Simulation summary

According to r2SCAN+SOC, As1 C1 Hf1 Ti1 [#186] (on the lattice of TiNbCAs) has a DOS within ~0.2 eV of E_F of 0.557 states/eV per atom.
According to PBEsol+SOC, Cu2 Ti1 Y1 [#123] (on the lattice of YTiRu2) has a DOS within ~0.2 eV of E_F of 1.101 states/eV per atom, a largest atomic spin magnetic moment of 0.361 Bohr magnetons and a maximum on-site orbital magnetic moment (absolute value) of 0.003 Bohr magnetons.